First-principles data

OH-terminated amorphous Al$_{2}$O$_{3}$ (7.2 OH nm⁻²), reaction SiCl4 → SiCl3* + Cl*, lateral cell area 1.11 nm², under 10 Pa of gas; transition-state theory on rev-vdW-DF2//r2SCAN+rVV10 (remark: this method missed its lab check on sticking probabilities; a higher saddle may lie on the way; includes a surface proton's move; one patch of a glass that a learned potential made; other bonds change too; the slab has a lower form; with estimated vibrations); log k (base 10, k in s⁻¹) for the surface reaction from the adsorbed state at 250 °C: 10.7